DFT results

Calculations on Ir3Rb2CsS6 (Cm, No. 8) with PET-MAD-S 1.6 (machine-learned potential) yield a transverse acoustic velocity vT in polycrystalline form of 2.342 km s⁻¹ and a θD^el of 278.3 K.
Calculations on NiAsSe (Pmn2_1, No. 31) with HSE yield a transverse acoustic velocity vT in polycrystalline form of 2.643 km s⁻¹ and a θD^el of 342.9 K.
Calculations on Hg2Mg4Se2TeS3 (C2, No. 5) with r²SCAN yield a transverse acoustic velocity vT in polycrystalline form of 1.881 km s⁻¹ and a θD^el of 211.3 K.
Calculations on MoScN3 (Cmcm, No. 63) with GGA-PBEsol yield a transverse acoustic velocity vT in polycrystalline form of 3.642 km s⁻¹ and a θD^el of 532.6 K.